When the neutral Ge vacancy (V_Ge) (site 3 of 6) in Ge11C in C2 (germanium-rich, 24 atoms/cell) is calculated with HSE06 (remark: doubtful: it includes the strain energy of another functional's geometry), the defect formation energy is 0.92 eV. When the neutral Te self-interstitial (Te_i) in CsRbTeSe in P3m1 (relative to the pure elements, supercell of 36 atoms) is calculated with PBEsol, the defect formation energy is 0.61 eV. When neutral B in an interstitial position (B_i) in TaNb6C3N4 in Cm (relative to the pure elements, supercell of 42 atoms) is calculated with PET-OMAD-S (machine-learned potential), the defect formation energy is -1.69 eV. We ran PBEsol on neutral C in an interstitial position (C_i) in CaLa4Se5 in I4/m (relative to the pure elements, supercell of 30 atoms) and found that its defect formation energy is 2.32 eV.